crystal	symmetry	functional	remark	highest zone-center phonon [cm⁻¹]
Nb1 Si4 Ti1 W2	Pmm2	GGA-PBEsol	without LO-TO splitting	427